## ordered Mg₀.₅Cd₀.₅SnSb₂ [I4̄, tetragonal]
HSE06 results
V/N: 34.8 Å³/atom

## AgScS₂ [I4̄2d, tetragonal]
GGA-PBEsol results
V/N: 23.2 Å³/atom

## BaMgSe2O6 [R-3]
HSE06 results
formation enthalpy: -1.78 eV per atom

## Sr₃VPO₈ [R3m, rhombohedral]
HSE06 results
Debye temperature from elastic constants: 404.8 K

## ScGaZnO₄ [R3m, rhombohedral], -0.75% (0001) biaxial strain
LDA results
V/N: 10.9 Å³/atom

## Rb₄SiCN₄ [C2/m, monoclinic]
r²SCAN results
formation enthalpy: -0.37 eV per atom

## TiTaNb₂Mo₄ [R3̄m, rhombohedral]
WC results
density of electronic states g(E) within roughly 0.2 eV on either side of the Fermi level: 0.936 states/eV per atom

## ordered W₀.₅Mo₀.₅Si₀.₅Ge₁.₅ [Cm, monoclinic], +1% uniaxial strain parallel to [100]
r²SCAN results
density of electronic states g(E) within roughly 0.2 eV on either side of the Fermi level: 0.154 states/eV per atom
energy relative to the unstrained structure: 1.797 meV per atom
uniaxial normal stress (compression negative): 3.811 GPa